At the optB88-vdW//r2SCAN+rVV10 level, the reaction AlMe2(OiPr) → AlMe(OiPr)* + Me* (AlMe2(OiPr) = isopropoxodimethylaluminium) at a full inhibitor layer of bis(dimethylamino)dimethylsilane (bound by SiMe2(NMe2)2 → SiC4H12N* + C2H6N*; 1.3 per nm²) on bare tungsten(110) (1.48 nm² cell) (remark: not checked against measurements; from a constrained structure, not a true saddle; the inhibitors move aside, over an unknown barrier; the top may be a constrained point on the way into the layer) shows a transition-state energy relative to the separated reactants of 1.17 eV and a ΔETS, inhibited minus uninhibited surface, each at its best site of 3.71 eV. At the r2SCAN + T-matrix and Boltzmann transport level, K on Si's site in 3C-SiC (F-43m) (charge +1, 2 unpaired electrons, no free-carrier scattering) (remark: this method missed its lab check on dopants that give free carriers; the defect's scattering is probably a little low; leaves out scattering by the defect's spin or reorientation; may not be converged in the phonon mesh) shows a κph (T = 300 K, n_def = 1 × 10¹⁷ cm⁻³) of 501 W/m·K, a phonon thermal conductivity at 300 K and a defect density of 1 × 10¹⁸ cm⁻³ of 476 W/m·K, a lattice thermal conductivity κl (300 K, 1e19 defects/cm³) of 381 W/m·K and a 300 K lattice thermal conductivity at a defect density of 1E20 cm-3 of 207 W/m·K. At the PBE0-D3(BJ) level, the gas-phase reaction AsCl2(NHtBu) → AsCl2 + NHtBu shows a length of the As-N bond to the dissociating ligand before dissociation of 1.800 Å, a summed Wiberg-Mayer bond order to the departing ligand of 1.03, a reciprocal of the compliance constant of the bond that breaks of 348 N/m, an atoms-in-molecules (AIM) charge on the leaving ligand in the reactant of -0.40 e and a non-ZPE-corrected dissociation energy to fragments in their unrelaxed geometries of 289 kJ/mol. According to r2SCAN molecular dynamics, one impact of a neutral 25 eV Ar atom on Si(100)-(2×1) with Br-saturated dimers (1 Br on each dimer Si) (incident along the normal, on a line that passes 0.53 Å from Si 2.5 Å below the top and 1.39 Å from Si 3.8 Å below the top, slab at 0 K, depths below the host's highest atom, negative above it) (remark: one trajectory, not a mean) has a potential energy change ΔV at 37.9 fs along the trajectory of 1.82 eV, a potential energy change ΔV at 44.1 fs along the trajectory of 1.42 eV, a potential energy change ΔV at 64.2 fs along the trajectory of 13.03 eV, a potential energy change ΔV at 86.2 fs along the trajectory of 9.93 eV, a potential energy change ΔV at 239.2 fs along the trajectory of 13.20 eV and a potential energy change ΔV at 356.8 fs along the trajectory of 10.43 eV.